Calculated properties

a single Ge atom adsorbed on Cu(100) was studied in r²SCAN+rVV10, where its closest Cu separation at the energetically most favourable adsorption site equals 2.37 Å, its had at the global-minimum site (zero at the clean surface's outermost atom) equals 1.53 Å, its Bader charge in the ground-state adsorption site equals 0.06 e and its magnitude of the adatom's Hirshfeld magnetic moment (spin only) at the lowest-energy site equals 0.00 Bohr magnetons.